Simulation summary

crystal  system  method  remark  result
gaseous SiMe3(NEt2)  name: (diethylamino)trimethylsilane  ωB97M-V//ωB97X-D3(BJ)  not checked against measurements  IP_vert 7.77 eV; adiabatic IE 7.38 eV
S⁻ formation via the gas-phase ion-pair process AsS + e → S⁻ + As⁺ + e  -  B2GP-PLYP-D3(BJ)//ωB97X-D3(BJ)  not checked against measurements; an atom's spin-orbit lowering may be too small  thermochemical onset at 0 K 11.60 eV